crystal; system; method; remark; core-level Cu 2p binding-energy shift (relative to the perfect crystal) [eV]; initial-state part of the Cu 2p shift (relative to the perfect crystal) [eV]; final-state (screening) part of the Cu 2p shift (relative to the perfect crystal) [eV]
cuprite Cu2O; V(Cu), charge -1, atom: Cu with 2 O at 1.84 Å, 3.0 Å from the defect; r2SCAN ΔSCF; such values missed their lab check, which had only other elements; -0.53; -0.61; 0.08